First-principles data

InGaZnO4 [P2/m], vacancy–tin defect pair (VGa–SnGa), Ga and Zn ordered in rows, charge -1, spin 1/2, about C1 symmetry, nucleus: In with 6 O at 2.09 to 2.25 Å, 4.81 Å from the atom with the most spin by r2SCAN on HSE06 geometries (remark: this charge is never the stable one) => ¹¹⁵In nuclear quadrupole coupling constant 186 MHz, net unpaired spin inside the atomic Voronoi polyhedron 0.000 electrons